Computed values

HfZrPt6 in P4/mmm | DFT (r2SCAN) | lightness (L*) 79 | CIELAB a* (+ red, − green) 5 | b* -3 | chroma (C*_ab) 6
Y2CoAgC in P4/mmm | DFT (r2SCAN) | lightness (L*) 72 | CIELAB a* (+ red, − green) 0.00 | b* -4 | chroma (C*_ab) 4